Calculations on tetragonal ordered LaGa₀.₅Al₀.₅ (space group P4/mmm) with DFT-r2SCAN yield a worst-axis ρ_0λ of 30.5 ×10⁻¹⁶ Ω m².
With r2SCAN+rVV10, we obtain for tetragonal indium bismuth antimonide In₁₅Bi₄Sb (space group P4/mmm) a worst-axis ρ_0λ of 13.5 ×10⁻¹⁶ Ω m².
Calculations on orthorhombic yttrium cobalt silicide YCo₃Si₂ (space group Imma) with DFT-r2SCAN yield a worst-axis ρ_0λ of 41.3 ×10⁻¹⁶ Ω m².
With r2SCAN+rVV10, we obtain for monoclinic La₆Bi₃Te₂Se (space group C2/m) a worst-axis ρ_0λ of 30.7 ×10⁻¹⁶ Ω m².
Calculations on hexagonal scandium tungsten boride ScWB₄ (space group P6/mmm) with DFT-r2SCAN yield a worst-axis ρ_0λ of 12.0 ×10⁻¹⁶ Ω m².
With DFT-r2SCAN, we obtain for rhombohedral La₂Mn₂Co₁₅ intermetallic (space group R3̄m) a worst-axis ρ_0λ of 21.9 ×10⁻¹⁶ Ω m² and a spin polarization P of the electric current of 81 %.
Calculations on orthorhombic yttrium rhodium germanide Y₃Rh₂Ge₂ (space group Pbcm) with DFT-r2SCAN yield a worst-axis ρ_0λ of 44.1 ×10⁻¹⁶ Ω m².
Calculations on Y4CoSe2S (space group P2/m) with DFT-r2SCAN yield a worst-axis ρ_0λ of 994 ×10⁻¹⁶ Ω m².
Calculations on orthorhombic Mn₃PdAl₄ intermetallic (space group Pmmm) with DFT-r2SCAN yield a worst-axis ρ_0λ of 34.9 ×10⁻¹⁶ Ω m².
With DFT-r2SCAN, we obtain for hexagonal Zr₂PtAl₃ intermetallic (space group P6₃/mmc) a worst-axis ρ_0λ of 37.9 ×10⁻¹⁶ Ω m².
With DFT-r2SCAN, we obtain for orthorhombic YMg₁₄Sn intermetallic (space group Amm2) a worst-axis ρ_0λ of 25.1 ×10⁻¹⁶ Ω m².
Calculations on orthorhombic PrPdSn intermetallic (space group Pnma) with DFT-r2SCAN yield a worst-axis ρ_0λ of 25.9 ×10⁻¹⁶ Ω m².
Calculations on monoclinic V₂Mo₃Cr₂ intermetallic (space group C2/m) with DFT-r2SCAN yield a worst-axis ρ_0λ of 22.1 ×10⁻¹⁶ Ω m².
Calculations on orthorhombic mercury tin selenide HgSnSe (space group Cmme) with r2SCAN+rVV10 yield a worst-axis ρ_0λ of 55.4 ×10⁻¹⁶ Ω m².
With DFT-r2SCAN, we obtain for tetragonal Sc₅Co₂Cu intermetallic (space group I4/mcm) a worst-axis ρ_0λ of 23.8 ×10⁻¹⁶ Ω m² and a spin polarization P of the electric current of 19 %.
With DFT-r2SCAN, we obtain for ScPd14Ga (space group P4/mmm) a worst-axis ρ_0λ of 13.2 ×10⁻¹⁶ Ω m².
With DFT-r2SCAN, we obtain for HfTi2Ni2Pd2As4 (space group Pm) a worst-axis ρ_0λ of 146 ×10⁻¹⁶ Ω m².
With DFT-r2SCAN, we obtain for orthorhombic barium strontium gold silicide BaSrAuSi₃ (space group Fmmm) a worst-axis ρ_0λ of 166 ×10⁻¹⁶ Ω m².
With DFT-r2SCAN, we obtain for Sc2InAl2 (space group P4/mbm) a worst-axis ρ_0λ of 35.5 ×10⁻¹⁶ Ω m².
Calculations on tetragonal lanthanum iron rhodium germanide LaFeRhGe₂ (space group I4̄m2) with DFT-r2SCAN yield a worst-axis ρ_0λ of 48.2 ×10⁻¹⁶ Ω m².
With DFT-r2SCAN, we obtain for tetragonal ScPd₁₂Bi₃ intermetallic (space group P4/mmm) a worst-axis ρ_0λ of 50.1 ×10⁻¹⁶ Ω m².
Calculations on rhombohedral LaCo₂Ru intermetallic (space group R3m) with DFT-r2SCAN yield a worst-axis ρ_0λ of 90.9 ×10⁻¹⁶ Ω m².
With DFT-r2SCAN, we obtain for orthorhombic V₃W₂Cr intermetallic (space group Cmmm) a worst-axis ρ_0λ of 16.2 ×10⁻¹⁶ Ω m².
With DFT-r2SCAN, we obtain for hexagonal SrGaSn intermetallic (space group P6̄m2) a worst-axis ρ_0λ of 35.7 ×10⁻¹⁶ Ω m².
With DFT-r2SCAN, we obtain for trigonal La₂PdAu₃Sn₂ intermetallic (space group P3m1) a worst-axis ρ_0λ of 42.3 ×10⁻¹⁶ Ω m².
With DFT-r2SCAN, we obtain for monoclinic Nb₈V₂Mo intermetallic (space group C2/m) a worst-axis ρ_0λ of 15.0 ×10⁻¹⁶ Ω m².
With DFT-r2SCAN, we obtain for Y2Mg3Ag2 (space group C2/m) a worst-axis ρ_0λ of 28.4 ×10⁻¹⁶ Ω m².
Calculations on orthorhombic tantalum niobium silicide TaNb₂Si₆ (space group C222) with DFT-r2SCAN yield a worst-axis ρ_0λ of 21.0 ×10⁻¹⁶ Ω m².
Calculations on trigonal Sc₃Ru₂Ir intermetallic (space group P3̄m1) with DFT-r2SCAN yield a worst-axis ρ_0λ of 9.02 ×10⁻¹⁶ Ω m².
Calculations on monoclinic Pd₄AgAu₃ intermetallic (space group P2/m) with DFT-r2SCAN yield a worst-axis ρ_0λ of 14.4 ×10⁻¹⁶ Ω m².
Calculations on tetragonal strontium gold gallium germanide Sr₂Au₃GaGe₄ (space group P4̄m2) with DFT-r2SCAN yield a worst-axis ρ_0λ of 46.8 ×10⁻¹⁶ Ω m².
With DFT-r2SCAN, we obtain for Ni3RuB2 (space group C2/m) a worst-axis ρ_0λ of 20.3 ×10⁻¹⁶ Ω m².